When an In atom (neighbours O at 2.11, 2.16, 2.17, 2.19 and 2.30 Å; nearest metal Zn at 3.09 Å) in amorphous-phase InGaZnO4 (defect-free, melt-quenched sample 7) is calculated with LAK ΔSCF on r2SCAN geometries (remark: not checked against measurements; a learned potential made the glass), the In 3d core-level binding energy shift relative to the In average in the defect-free film is 0.61 eV.